[HISS] AgZn2InS4 (I-42m): effective mass of electrons = 0.20 mₑ
[PBEsol] rubidium sodium lithium selenide Rb2NaLiSe2 (P-4m2, no. 115): effective mass of electrons = 0.24 mₑ
[HSE06] Hg2Zn2TeS3 (Cm): effective mass of electrons = 0.10 mₑ
[LDA] rubidium gold copper selenide Rb2AuCuSe2 (C2/m, no. 12): effective mass of electrons = 0.34 mₑ
[HSE06] rubidium strontium bismuth bromide RbSrBiBr6 (P312, no. 149): effective mass of electrons = 1.06 mₑ
[AM05] gallium tantalum niobium oxide Ga2TaNbO8 (Cm, no. 8) (remark: doubtful): effective mass of electrons = 1.74 mₑ
[rVV10] PtSnSeS2 (C2/m, no. 12): effective mass of electrons = 0.31 mₑ
[r2SCAN] potassium strontium tin telluride K2SrSnTe4 (I-42m, no. 121): effective mass of electrons = 0.40 mₑ
[r2SCAN] YGaCO (P63mc, no. 186): effective mass of electrons = 0.63 mₑ
[WC] In2GaP3 (R3): effective mass of electrons = 0.07 mₑ
[r2SCAN] Mg2Ag2Ga2SeS5 (P1, no. 1): effective mass of electrons = 0.21 mₑ
[AK13] calcium oxide CaO3 (Aea2, no. 41) (remark: doubtful): effective mass of electrons = 2.57 mₑ